tetragonal Fe₅IrSi₂ in P-4m2 was studied in AM05, where its net magnetization equals 1.2 μB/atom.
Within r2SCAN, monoclinic C₂H₆Zn in P2₁/c (remark: doubtful: it includes the strain energy of another functional's geometry) is found to have a ΔHf of -0.1 eV per atom.
tetragonal Ti₈Fe₆IrPt in I4/mmm was studied in PBEsol, where its DOS within ~0.4 eV of EF equals 0.765 states/eV per atom.
Mg2Al in Pnma was studied in revTPSS, where its theoretical Eg equals 0.0 eV.